Simulation summary

Q: What does r²SCAN with a full core hole give for an O atom (neighbours Ga at 1.90 Å (which has 4 O), In at 2.12 Å (5 O), In at 2.30 Å (5 O), In at 2.59 Å (6 O); 3.93 Å from the defect) at an O vacancy (charge +2; the missing O was bonded to 1 In, 1 Ga and 1 Zn; nearest metals In at 2.2 Å, Ga at 2.4 Å, Zn at 2.7 Å, Zn at 2.8 Å and In at 3.2 Å) in amorphous InGaZnO4 (1 eV broadening, energy scale calibrated to ZnO's measured peak) (remark: such values missed their lab check; a learned potential made the glass)?
A: The E_onset (O K-edge, σ = 0.25 Mb) is 531.96 eV, the O K-edge XAS intensity-weighted average energy (IWAE, 528–548 eV) is 538.04 eV, the O K-edge XAS peak position (1st of 2 peaks) is 533.4 eV and the position of the 2nd of 2 oxygen K-edge absorption peaks is 535.9 eV.